At the rigid-ion Morse (force field) level, anatase-type SnO2 (space group I41/amd) shows an energy relative to the rutile structure of 98.98 meV/atom.